| formula | symmetry | case | theory | remark | result |
|---|---|---|---|---|---|
| amorphous InZnO_x (In/Zn = 2/1) | - | In atom (neighbours O at 2.12, 2.15, 2.19, 2.21, 2.26 and 2.43 Å; nearest metal Zn at 3.11 Å; 5.46 Å from the defect) at an O vacancy holding one H (charge 0; as H on metal; the missing O was bonded to 4 In; nearest metals In at 2.0 Å, In at 2.2 Å, In at 2.2 Å, In at 2.7 Å and Zn at 3.6 Å) | HSE06 on r2SCAN geometries | not checked against measurements; a learned potential made the glass; it may ionize in a larger cell; this method's Ga and In couplings were 30 to 70% too small in two measured radicals; the isotropic part lacks core polarization; this form is never the stable one in HSE06 | isotropic hyperfine interaction with the indium-115 nucleus 95.0 MHz; ¹¹⁵In hyperfine interaction along the principal axis of weakest coupling 93.0 MHz; A_mid(¹¹⁵In) (hyperfine principal value of intermediate magnitude) 93.0 MHz; strongest principal hyperfine coupling to the indium-115 nucleus 100 MHz |
| gas-phase protolysis WH2Cp2 + HCOOH → WH(HCOO)Cp2 + H2 | - | - | ωB97X-D3(BJ) | - | length of the new tungsten–oxygen bond in the first reaction product 2.11 Å; Mayer bond order (MBO) of the newly formed W–O bond in the first product 0.71; Hirshfeld charge of W in the first product 0.33 e; d(H–H) of the new bond in the second product 0.76 Å; H–H Mayer bond order (newly formed bond, second product) 1.00 |
| OH-covered Cu₂O(100) (5.6 bridging OH per nm²), a model for native Cu oxide | - | Mo(C6H6)2 adsorbed, in-plane cell area 1.43 nm² | r2SCAN+rVV10 | - | closest H···Cu contact, H of the molecule to Cu of the surface 2.48 Å; Bader charge of the adsorbate 0.02 e |
| nitrogen substituting for oxygen in amorphous InGaZnO₄ with a low density of 5.53 g/cm³ | - | Fermi level at the conduction band edge, reference states ½N₂ and ½O₂, oxygen site with original nearest neighbors Ga (1.85 Å) and Zn (1.87, 1.97 Å) | DFT (r2SCAN) | a learned potential made the glass; not checked against measurements, and a related check on crystals missed; one site in one model | energy required to form the defect in charge state +1 5.10 eV |
| rutile SnO2 | P42/mnm | Ga on Sn's site next to a vacancy of O, in its lowest form at each charge | hybrid DFT (HSE06) | the supercell may bias an open shell's anisotropy; not checked against measurements | lowest principal value of the force dipole tensor at defect charge q = +2, Fermi level at the top of the valence band (positive when it dilates the crystal) -18.0 eV; second-largest principal value of the elastic dipole tensor Pij at q = +2 with the Fermi level at the valence band edge (positive sign for expansion) -0.7 eV; highest principal component of the elastic dipole tensor, P_max (charge state +2, Fermi level at the valence band maximum, positive for expansion of the host) 12.9 eV |
| unsupported (110) slab of rutile TiO₂ (space group P42/mnm) containing 4 cation layers | - | 2 adsorbed H₂O per face in a 2×1 cell (38 Å²) | r2SCAN+rVV10 | not checked against measurements | avg. cation Bader charge, cation layer no. 1 from surface, avg. of both faces 2.34 e; avg. cation Bader charge, cation layer no. 2 from surface, avg. of both faces 2.35 e |
| splitting of the Ti–N bond of Ti(OH)₃-NH₂ (a molecular model of the oxidised surface of titanium nitride) on reaction with HF in water | - | extra explicit waters: 3, etchant: 1 M, path: new group binds to the metal first | r2SCAN-D4/SMD//B3LYP-D4 | this method missed its lab check; the metal has fewer neighbors than in many solids, so may react far more easily than its film; the metal may hold too few waters; ωB97M-V's barriers on metals are below measured ones | activation free energy at 25 °C (largest rise from the reactants or any earlier minimum) 27.9 kJ/mol; base-10 logarithm of the per-bond Eyring rate in s⁻¹ at 25 °C and an etchant concentration of 1 mol L⁻¹ 7.9 |
| α-Al₂O₃(0001)-supported Mg_3 cluster (bare support) | - | lowest total energy among the structures sampled, no cluster-surface reaction | rev-vdW-DF2 | the same calculation in r2SCAN+rVV10 missed its lab check | energy per atom to break the cluster up completely into isolated adatoms on the surface 0.29 eV; adatom detachment energy (one atom, final state an isolated adatom) 1.01 eV; excess energy per atom relative to the bulk metal -0.16 eV; average binding energy per atom of the supported cluster, free-atom reference (positive = bound) 1.53 eV |
| a-Si₃N₄ slab terminated by NH₂ (4.3 nm⁻²) and NH (4.3 nm⁻²) | - | RuO4 adsorbed on a full inhibitor layer of benzenethiol (bound by PhSH + NH2* → C6H5S* + NH3; 3.4 per nm²), in-plane cell area 1.16 nm² | r2SCAN+rVV10 | not checked against measurements; one patch of a glass that a learned potential made; the slab has a lower form | molecular adsorption energy, E(surface + molecule) − E(surface) − E(molecule) -0.38 eV |
| C on Te's site in free-standing monolayer GaTe | - | - | rev-vdW-DF2 | a lower bound, as the guest's own compounds aren't counted; not checked against measurements | E_form (neutral), Ga-rich, C from graphite 3.16 eV; E_form (neutral), Te-rich, C from graphite 3.74 eV |
| monoclinic HfO2 | P21/c | interstitial Fe, charge +1, spin 3/2, about Ci symmetry, nucleus: Hf with 7 O at 2.03 to 2.26 Å, 4.68 Å from the atom with the most spin, mean of 2 alike | DD-PBE0 on HSE06 geometries | - | net unpaired spin inside the atomic Voronoi polyhedron 0.002 electrons |
| a Ga dangling bond (backed by three N) near the interface of SiO2 on the polar faces of Al0.25Ga0.75N | - | 0.6 Å into the Al0.25Ga0.75N from interface 1, the metal face, (0001), of Al0.25Ga0.75N against SiO2, total charge 0, reaction: Ga• + HCl → Ga-Cl + H | DFT (r2SCAN) | one path at one site in one model; the released atom ends up bonded, not free; an end point may not be fully relaxed; may include a change elsewhere in the stack; more than one step, with one saddle converged; not checked against measurements | apparent activation energy relative to the separated neutral dangling bond and gas-phase HCl 0.68 eV |
| Si(100)-(2×1), with one Cl on each dimer atom | - | Ga atom (in C4H10Ga; bonded to 2 C, and to Cl of the surface) of reacted GaEt3 (split into C4H10ClGa (with Cl from the slab, with no bond to the surface) and C2H5 (on Si)), coverage 0.85 per nm² | HSE06 ΔSCF on r2SCAN+rVV10 geometries | its lab check passed, but had no case like this; its calibration, in a metal, may not carry over; other products may be lower | Ga 2p3/2 core-electron binding energy (CEBE) from the adsorbate-free substrate's vacuum level on a scale anchored to one measured line 1122.68 eV |
| gaseous Ni(CO)2(N2)⁻ | - | doublet, anion of: dicarbonyl(dinitrogen)nickel | ωB97X-D3(BJ) | - | center–ligand internuclear distance R(Ni–C) 1.758 Å; center–ligand internuclear distance R(Ni–N) 1.826 Å; C-Ni-C bond angle 122 deg; C–Ni–N angle 119 deg |
| first transition state in the aqueous cleavage of the Si-O bond of Si(OH)2(O⁻)-OSiH3 (a cluster model of SiO2 in an alkali) by acid hydrolysis with H3O⁺ | - | 3 further explicit waters, etchant at 1 mol/L, associative path; at this point: Si-O forms | ωB97M-V/SMD//B3LYP-D4 | - | Wiberg index of the scissile Si–O bond to the leaving group 0.65; intrinsic atomic orbital partial charge on the central silicon atom 1.90 e; intrinsic atomic orbital (IAO) charge of the departing oxygen -1.03 e; Si-O Wiberg bond order (forming bond) 0.24 |
| 4H-SiC | P63mc | interstitial Rh, net spin 1 μB at charge 0 and 0 μB at charge -1 | DD-r2SCAN | other motions may carry the capture; the carrier changes its orbital on the way; such barriers missed their lab check, and real ones can be far lower | Eb (Marcus), electron capture, q = 0 0.33 eV |